[r2SCAN molecular dynamics] MoS2 (molybdenum disulfide), S primary knock-on atom (PKA), 2H, bonded to 3 Mo, 150 atoms at 0 K, r2SCAN+rVV10 lattice, kick [0.8 -1 0.2 -0.14], 60° off bond, 1.4 Å impact parameter with the S atom 2.8 Å ahead, one run after a 13.1 eV kick: primary knock-on atom (PKA) kinetic energy Ek at a simulation time of 39.86 fs = 4.52 eV, primary knock-on atom (PKA) kinetic energy Ek at a simulation time of 58.88 fs = 2.30 eV, primary knock-on atom (PKA) kinetic energy Ek at a simulation time of 89.54 fs = 0.45 eV, primary knock-on atom (PKA) kinetic energy Ek at a simulation time of 132.98 fs = 0.99 eV, primary knock-on atom (PKA) kinetic energy Ek at a simulation time of 198.81 fs = 0.23 eV, primary knock-on atom (PKA) kinetic energy Ek at a simulation time of 294.36 fs = 0.11 eV
[r2SCAN molecular dynamics] AlF3 (aluminum fluoride), Al primary knock-on atom (PKA), α-AlF3, CN = 6 (F), 176 atoms, 0 K, knock-on along the Miller–Bravais direction [1 -0.81 -0.19 0.09], 38° from the closest bond, miss distance 1.0 Å to the F atom 3.4 Å in front, one MD run with 42.8 eV PKA energy: primary knock-on atom (PKA) kinetic energy Ek at a simulation time of 404.63 fs = 0.08 eV
[r2SCAN molecular dynamics] AlAs (aluminum arsenide) [F-43m], Al primary knock-on atom (PKA), struck atom bonded to 4 As, 29.7 eV transferred, single event, 144 atoms per cell, 0 K, initial momentum along [-1 0.15 0.55], 46° off the direction to a bonded atom, As lying 4.6 Å downrange at a lateral offset of 1.1 Å: primary knock-on atom (PKA) kinetic energy Ek at a simulation time of 405.86 fs = 0.24 eV, primary knock-on atom (PKA) kinetic energy Ek at a simulation time of 609.39 fs = 0.65 eV
[r2SCAN molecular dynamics] Si2N2O (disilicon dinitride oxide), Si primary knock-on atom (PKA), sinoite structure, c < b < a, PKA with 3 N and 1 O nearest neighbours, 200 atoms at 0 K, launch direction [0.15 0.22 -1] lying 48° from the nearest bond, closest pass 0.8 Å to the N atom 3.1 Å ahead, a single trajectory at a recoil energy of 61.6 eV: primary knock-on atom (PKA) kinetic energy Ek at a simulation time of 3.29 fs = 54.64 eV, primary knock-on atom (PKA) kinetic energy Ek at a simulation time of 4.98 fs = 49.29 eV, primary knock-on atom (PKA) kinetic energy Ek at a simulation time of 7.36 fs = 42.63 eV, primary knock-on atom (PKA) kinetic energy Ek at a simulation time of 11.28 fs = 22.02 eV, primary knock-on atom (PKA) kinetic energy Ek at a simulation time of 16.14 fs = 3.15 eV, primary knock-on atom (PKA) kinetic energy Ek at a simulation time of 24.57 fs = 1.48 eV